DFT results

crystal & symmetry & method & result \\
\hline
LiCrV(PO₄)₂F₂ & P1, No. 1 & r2SCAN+U & average QTAIM charge of Li 0.92 e; average QTAIM charge of Cr 2.04 e; average QTAIM charge of V 2.33 e; average QTAIM charge of P 3.89 e; average QTAIM charge of O -1.46 e; average QTAIM charge of F -0.72 e \\
Cu2TeCl6 & R-3 & r2SCAN+rVV10 & average QTAIM charge of Cu 0.70 e; average QTAIM charge of Te 1.71 e; average QTAIM charge of Cl -0.52 e \\
Dy₃NS₃ & Pnma, No. 62 & DFT (r2SCAN) & average QTAIM charge of Dy 1.96 e; average QTAIM charge of N -1.76 e; average QTAIM charge of S -1.37 e \\
Y₆AsTe₃Se₂ & C2/m, No. 12 & r2SCAN+rVV10 & average QTAIM charge of Y 1.67 e; average QTAIM charge of As -2.18 e; average QTAIM charge of Te -1.47 e; average QTAIM charge of Se -1.72 e \\
CsV₅Se₈ & C2/m, No. 12 & DFT (r2SCAN) & average QTAIM charge of Cs 0.80 e; average QTAIM charge of V 1.38 e; average QTAIM charge of Se -0.96 e \\
CrFeB & Ima2, No. 46 & DFT (r2SCAN) & average QTAIM charge of Cr 0.75 e; average QTAIM charge of Fe 0.08 e; average QTAIM charge of B -0.83 e \\
C18H16BrNO4 & P21 & r2SCAN+rVV10 & average QTAIM charge of C 0.25 e; average QTAIM charge of H 0.11 e; average QTAIM charge of O -1.20 e; average QTAIM charge of N -1.30 e; average QTAIM charge of Br -0.06 e \\
NaLi2Sb & Fm-3m & DFT (r2SCAN) & average QTAIM charge of Na 0.79 e; average QTAIM charge of Li 0.86 e; average QTAIM charge of Sb -2.51 e \\
Sc₂Ga₃ & Cmcm, No. 63 & DFT (r2SCAN) & average QTAIM charge of Sc 1.40 e; average QTAIM charge of Ga -0.93 e \\
Ag₂NiTi₂Se₆ & P3̄1m, No. 162 & DFT (r2SCAN) & average QTAIM charge of Ag 0.43 e; average QTAIM charge of Ni 0.70 e; average QTAIM charge of Ti 1.73 e; average QTAIM charge of Se -0.83 e \\
V14MoAu & P4/mmm & DFT (r2SCAN) & average QTAIM charge of V 0.22 e; average QTAIM charge of Mo -1.10 e; average QTAIM charge of Au -1.93 e \\
TaO₂Br & Cmcm, No. 63 & r2SCAN+rVV10 & average QTAIM charge of Ta 2.94 e; average QTAIM charge of O -1.20 e; average QTAIM charge of Br -0.53 e \\